Computed values

Task: estimate the the Bethe-Salpeter equation for an X-ray absorption spectrum (on r²SCAN's bands) result for monoclinic K₄Hf₂(O₂)F₁₀ (C2/m).
Answer: Bethe–Salpeter O 1s photoabsorption cross section at the lowest-energy peak 5.97 Mb

Q: What does the Bethe-Salpeter equation for an X-ray absorption spectrum (on r²SCAN's bands) give for cubic (NO)(AsF₆) (I2₁3) (element: O)?
A: The Bethe–Salpeter O 1s photoabsorption cross section at the lowest-energy peak is 10.44 Mb.

Task: estimate the the Bethe-Salpeter equation for an X-ray absorption spectrum (on r²SCAN's bands) result for triclinic (NO)(PF₆) (P1̄).
Answer: Bethe–Salpeter O 1s photoabsorption cross section at the lowest-energy peak 10.14 Mb